Calculated properties

With HSE06, we obtain for ordered Sr2BO3Br0.5Cl0.5 in P3m1 a calculated minimum direct band gap of 4.690 eV and a harmonic mean of the directional hole effective masses of 1.422 m_0.